| Crystal | Symmetry | Case | Method | Remark | Result |
|---|---|---|---|---|---|
| tungsten | Im-3m | randomly distributed substitutional V on W sites, 25.0 per 100 lattice sites | DFT (PBEsol) | - | closest V···V contact 2.61 Å; shortest V–W distance 2.61 Å; closest W···W contact 2.63 Å |
| NiSi | Pnma | randomly placed V atoms on Ni sites, 12.0 per 100 lattice sites, or 24% of the Ni sites, begun with parallel moments | DFT (PBEsol) | a cell changed shape, which a film might not allow | closest V···V contact 2.46 Å; shortest V–Ni distance 2.57 Å; shortest V–Si distance 2.31 Å; closest Ni···Ni contact 2.50 Å; shortest Ni–Si distance 2.22 Å; closest Si···Si contact 2.40 Å |